Computed values

Task: estimate the PBEsol on HSE06 geometries result for a Cd-on-Ga substitution complexed with an interstitial F atom (Cd<sub>Ga</sub>–F<sub>i</sub>) in gallium nitride (charge -1, spin 1/2, about C1 symmetry, nucleus: Ga with 4 N at 1.88 to 1.95 Å, 1.88 Å from the atom with the most spin).
Answer: nuclear quadrupole coupling constant (NQCC) of gallium-69 17.0 MHz and integrated spin magnetization in the atom's Voronoi volume 0.004 electrons